Computed values

- MoCrAs2P2 [Cm, #8]: rMS-RPBEl D(E) averaged from about 0.4 eV below to about 0.4 eV above EF 0.347 states/eV per atom
- NbRuCu [I4mm, #107], Hf at the Nb position (Hf(Nb)), 1 in 9: hybrid DFT (HSE06) energy of substitution -0.87 eV
- RbNaO [P4/nmm, #129], (100) facet, 6.1 Å film: hybrid DFT (HSE06) ⟨dNN⟩ 2.471 Å, slab thickness between the outermost nuclei 5.214 Å, shortest interatomic distance 2.204 Å
- In7P2Sb5 [Cm, #8], neutral P vacancy (V(P)) (site 1 of 2), 42-atom cell, from the pure elements: WC (remark: doubtful: it includes the strain energy of another functional's geometry) energy of formation 2.05 eV
- ScCl2Br [C2/m, #12]: SCAN calculated band gap Eg 3.68 eV
- CaMnRhP2 [I-4m2, #119]: PET-OMat-S (machine-learned potential) lowest zone-centre optic mode frequency (negative when imaginary) 171.1 cm-1
- Zr2TaC2N [P3m1, #156], (11-20) facet, 6.5 Å film: MS-PBEl vacuum work function 3.10 eV
- La3Pt3P2 [Cmcm], (001) surface, 7.7 Å film: DFT (r2SCAN) surface energy 1.18 J m⁻²
- KNaHgTe2 [I-4m2, #119]: r²SCAN+D3(BJ) calculated max. energy gap near EF 0.601 eV, calculated E_LUMO − E_HOMO 0.601 eV
- Ni6SnTe2 [I4mm, #107], (100) facet, 3.7 Å film: hybrid DFT (HSE06) (remark: doubtful: it includes the strain energy of another functional's geometry) surface energy 1.21 J m⁻²
- Li4NbFe3O12 [P2], neutral Fe-on-Li antisite (site 4 of 4), 40-atom cell: hybrid DFT (HSE06) (remark: not the ground state) calculated max. energy gap near EF 0.601 eV, calculated E_LUMO − E_HOMO 0.601 eV, total spin magnetic moment of the cell 23 μ_B, max. atomic spin moment ms 4.074 μ_B
- ScZn2SbO6 [R3, #146], neutral Sb on the Sc site (Sb(Sc)), 40-atom cell: DFT (r2SCAN) calculated max. energy gap near EF 2.007 eV, calculated E_LUMO − E_HOMO 2.007 eV
- HfTi2C2N [I4mm, #107], (110) facet, 8.8 Å film: HSE03+SOC D(E) averaged from about 0.2 eV below to about 0.2 eV above EF 0.192 states/eV per atom
- ZrTa2AlC2 [P63/mmc, #194], neutral H interstitial defect (H(i)), 48-atom cell: DFT (r2SCAN) greatest distance moved by any host atom 0.090 Å
- Be2Hf [P6/mmm, #191], neutral Be vacancy (V(Be)), 36-atom cell, Hf-rich: GAM (remark: doubtful: it includes the strain energy of another functional's geometry) energy of formation 2.10 eV
- layered hexagonal MgMoN2, Ge at the Mg position (Ge(Mg)), 1 in 8: hybrid DFT (HSE06) calculated max. energy gap near EF 0.511 eV, calculated E_LUMO − E_HOMO 0.511 eV